First-principles data

| Compound | Space group | System | Theory | Remark | Result |
|---|---|---|---|---|---|
| gas-phase dissociative ionization e⁻ + Hf(MeCp)Me(OMe) → HfMe(OMe)⁺ + MeCp + 2 e⁻ | - | - | B2GP-PLYP-D3(BJ)//ωB97X-D3(BJ) | not checked against measurements | minimum energy thermochemically required for the reaction at 0 K 10.65 eV |
| a-Si3N4 with 4.3 NH2/nm² and 4.3 NH/nm² | - | bis(cyclopentadienyl)dimethylhafnium adsorbed on a full inhibitor layer of butanal (bound by butanal → C4H8O*; 0.9 per nm²), 1.16 nm² cell | optB88-vdW//r²SCAN+rVV10 | not checked against measurements; one patch of a glass that a learned potential made; the slab has a lower form | adsorption energy of the intact molecule, negative when bound -1.10 eV |
| (-111)-oriented monoclinic HfO2 after surface hydroxylation (2.3 × 10¹⁴ terminal and 2.3 × 10¹⁴ bridging OH groups/cm²) | - | C atom (in C3H9HfNO; bonded to 2 H, N and C) of the adsorbed product of the step (O)2Hf(NEtMe)2* + H2O → (O)2Hf(NEtMe)(OH)* + HNEtMe (earlier: Hf(NEtMe)4 binds at O-H and loses NEtMe as HNEtMe, then the grafted group loses NEtMe as HNEtMe to another O-H), coverage 0.76 per nm² | r²SCAN ΔSCF on r²SCAN+rVV10 geometries | not checked against measurements; the product may have lower forms | XPS chemical shift of C 1s vs. C bonded to 2 H, N and C in Hf(NEtMe)4(g) -0.04 eV; initial-state part of the C 1s shift (relative to C bonded to 2 H, N and C in gaseous Hf(NEtMe)4) 0.67 eV; final-state (screening) part of the C 1s shift (relative to C bonded to 2 H, N and C in gaseous Hf(NEtMe)4) -0.71 eV |
| 3C-SiC | F-43m | substitutional Ni impurity at the Si site, in its lowest form at each charge | HSE06 | not checked against measurements | lowest eigenvalue of the elastic dipole tensor in charge state 0 (positive for lattice expansion) -2.4 eV; middle principal value of the elastic dipole tensor P_ij at q = 0 (positive = expands the crystal) 5.1 eV; highest principal component of the elastic dipole tensor, P_max (charge state 0, positive for expansion of the host) 5.1 eV |
| Ir2Si-terminated MnP-type IrSi(101) / 4 atomic planes of hcp Ru(0001) / Ir2Si-terminated MnP-type IrSi(101) junction | - | listed from the bottom up, matched at 3:12:3 surface cells, strained by up to 2.8%, close-packed rows parallel, the two leads aligned | PBEsol | the same calculation in r2SCAN missed its lab check; an idealized interface; a lower structure may exist | adhesion work at the Ru/top IrSi interface 4.14 J m-2 |
| F at the 52.2° Σ75 (3 -4 0)/(2 -11 10) asymmetric GB in bcc Mo | - | lowest arrangement found, 5.37 solute atoms per nm² | r2SCAN | the solute changed the boundary's structure; a lower structure may exist | smallest distance between an fluorine atom and any molybdenum atom 2.05 Å; average Bader charge of the F solute atoms -0.75 e; mean atomic volume of the F solutes from Voronoi tessellation 12.9 Å³ |
| Hf-doped brookite TiO2 (5 Hf on Ti sites per 8 f.u.) | - | one quasi-random cell, stress-free, space group P1 | r²SCAN+rVV10 | not checked against measurements; the brookite cell's phonons weren't tested | shortest lattice parameter 5.350 Å; second-longest lattice constant 5.626 Å; maximum lattice parameter 9.613 Å; formula unit volume V_fu 36.17 Å³; largest atomic shift from an ideal position 0.18 Å |
| aluminum and tungsten co-doped tetragonal-phase ZrO2 (P42/nmc), at 12.5% and 6.25% of cation sites, respectively | - | stress-free, one quasi-random Zr26Al4W2O64 cell | r2SCAN | not checked against measurements; the tetragonal cell is distorted, and is tetragonal only on average | mean electronic dielectric constant 4.90 |
| chlorine transfer to the surface (SiH3Cl* → SiH3* + Cl*) on tetragonal MoSi2(112) with Si termination and an initial Si adatom density of 16.9 nm⁻² | - | 1.24 nm² cell | rev-vdW-DF2 | this method missed its lab check on clean surfaces' barriers; the layer has a lower arrangement that the search missed; the surface itself rearranges; counts from the reactant's rearranged layer | transition-state energy referenced to the vapour-phase reactant 0.27 eV |
| cubic Rh2P | Fm-3m | - | optB88-vdW//rev-vdW-DF2 | not checked against measurements | ΔH_f (from solid Rh and black phosphorus) -0.69 eV per atom |
| dissociation of surface-bound cyclo[C(CHCH)CHCHCHCH] into cyclo[C(CHC)CHCHCHCH]* and H* on RuAl(100) terminated by Al | - | - | r²SCAN+rVV10//rev-vdW-DF2 | the same calculation in rev-vdW-DF2 missed its lab check | barrier height from the adsorbed reactant to the transition state 1.06 eV |
| wurtzite AlN | - | substitutional B impurity at the Al site, charge +1, spin 1/2, about Cs symmetry, nucleus: Al with 4 N at 1.86 to 1.88 Å, 1.88 Å from the atom with the most spin, mean of 2 alike | r²SCAN on HSE06 geometries | the isotropic part lacks core polarization | ²⁷Al Fermi contact coupling A_iso -28.9 MHz; ²⁷Al dipolar hyperfine coupling b (A_∥ = a_iso + 2b) 0.94 MHz |
| amorphous ternary oxide containing indium and gallium in a mole ratio of 2 to 1 | - | In atom (bonded to 5 O at 2.08 to 2.33 Å), defect-free, quenched sample 1 | r2SCAN | such values missed their lab check, which had only other elements; a learned potential made the glass | C_Q(¹¹⁵In) -219 MHz; η_Q 0.54 |
| Be-doped rock-salt MgO (4 Be replacing Mg in 16 formula units) | - | one quasi-random cell, (111) film at 0% biaxial strain, space group P1, pseudocubic axes a ≤ b ≤ c, single domain at 0 K and fixed strain | PBEsol | the same calculation in r2SCAN+rVV10 missed its lab check; for one orientation of the dopants; r2SCAN+rVV10 misses the rise in permittivity seen in real (Be,Mg)O films | minimum principal static relative permittivity 9.16; intermediate principal static dielectric constant 9.57; static dielectric constant ε_s (largest principal component) 11.9 |
| amorphous InGaZnO4 cooled from the melt at 3 K/ps | - | O atom (bonded to 2 In and 1 Zn; 3.49 Å from the defect) at an O vacancy holding one H (charge -1; as H on metal; the missing O was bonded to 2 Ga and 2 Zn; nearest metals Zn at 1.3 Å, Zn at 1.6 Å, Ga at 2.3 Å, In at 2.8 Å and Ga at 3.2 Å) | r2SCAN | such values missed their lab check; a learned potential made the glass; it may ionize in a larger cell; metals trap two of the electrons, and in HSE06 such forms are almost never as stable as charge +1 | oxygen-17 quadrupolar coupling C_Q 6.33 MHz; η_Q 0.43 |
| Zn-Hf co-doped wurtzite AlN with 8.33% Zn and 8.33% Hf on the cation sites | - | stress-free, one quasi-random Al40Zn4Hf4N48 cell | r2SCAN | the same calculation in r2SCAN+rVV10 missed its lab check | ion-clamped dielectric constant perpendicular to c 4.59; optical dielectric constant along the c-axis 4.87 |
| amorphous 10:1:1 indium-gallium-zinc oxide | - | O atom (bonded to 3 In and 1 Zn; 3.20 Å from the defect) at an O vacancy (charge +2; the missing O was bonded to 3 In; nearest metals In at 1.9 Å, In at 2.2 Å, In at 2.6 Å, In at 3.5 Å and In at 3.7 Å) | LAK on r²SCAN geometries | such values missed their lab check; a learned potential made the glass; the structure isn't a minimum in HSE06; includes a lasting rearrangement of the glass | oxygen-17 quadrupolar coupling C_Q -2.82 MHz |
| polar orthorhombic (Pca21) HfO2 with Al on 6.25% of the cation sites and compensating vacancies on 1.56% of the O sites | - | (001) film at -3% biaxial strain, one quasi-random Hf30Al2O63 cell, single domain, axis 1 the long one and 3 along the polarization as counted from fluorite | r²SCAN+rVV10 | - | clamped-ion piezoelectric stress constant e33 0.62 C/m²; internal-strain contribution to the piezoelectric constant e33 -0.70 C/m²; frozen-ion elastic constant C33 494 GPa |
| ferroelectric orthorhombic (Pca2_1) HfO2 (001) film sandwiched between short-circuited SrO-terminated SrVO3(001) electrodes | - | 8 cation planes thick, cubic perovskite SrVO3 strained to fit the film, abrupt single-domain model, polarization counted from cubic fluorite, planes counted from the interface that the polarization points away from | r²SCAN+rVV10 | not checked against measurements; the electrode is strained by up to 7.2% | mean net Bader charge on the cations of cation layer 7 2.66 e; mean net Bader charge on the cations of cation layer 8 2.59 e |
| gas-phase reaction Hf(NMe2)3(iPr-amd) → Hf(NMe2)3 + iPr-amd | - | iPr-amd: N,N'-diisopropylacetamidinato | a collision-limit estimate on ωB97M-V//PBE0-D3(BJ) | not checked against measurements | upper bound on log10(k∞/s⁻¹) at 200 °C -32.5; upper bound on log10(k∞/s⁻¹) at 300 °C -23.1; upper bound on log10(k∞/s⁻¹) at 400 °C -16.5 |
| TiN(100), bare before modification, with each of 5.6 N per nm² replaced by 3 Cl | - | reaction N(surface) + 3 HCl(g) → 3 Cl(surface) + NH3(g), 0.71 nm² cell | r²SCAN+rVV10 | not checked against measurements; a rebuilt layer, which a real surface needn't reach | coverage-averaged reaction energy, 0 → this coverage -2.27 eV; mean ΔE_rxn from 2.8 nm⁻² up to this coverage -1.29 eV |
| amorphous In-Ga-Zn oxide (In:Ga:Zn = 2:2:1) | - | O atom (bonded to 2 In and 1 Ga at 1.84 to 2.17 Å), defect-free, quenched sample 4 | r2SCAN | such values missed their lab check; a learned potential made the glass | oxygen-17 quadrupolar coupling C_Q 4.38 MHz; η_Q 0.36 |
| dissociation of adsorbed SiCl2F2 into SiCl2F* and F* on Si-terminated TaSi2(10-12) | - | - | harmonic transition-state theory on RPBE//rev-vdW-DF2 | the saddle is mainly another motion than the bond's breaking | base-10 logarithm of the per-site reverse rate constant in s⁻¹ at 300 °C and unit coverages 3.0; base-10 logarithm of the reactive sticking coefficient at 300 °C -13.8 |
| gas-phase reaction Hf(CH3)2Cp2 + cyclo[OSiH2OSiH2] → Hf(OSiH2OSiH2(cyclo[CHCHCHCHCH]))(CH3)2Cp | - | second reactant: a molecular model of a siloxane ring of two Si; surface modeled: silica | ωB97M-V//ωB97X-D3(BJ) | - | transmission coefficient κ (Eckart tunneling, highest TS, 100 °C) 1; transmission coefficient κ (Eckart tunneling, highest TS, 200 °C) 1; transmission coefficient κ (Eckart tunneling, highest TS, 300 °C) 1; transmission coefficient κ (Eckart tunneling, highest TS, 400 °C) 1 |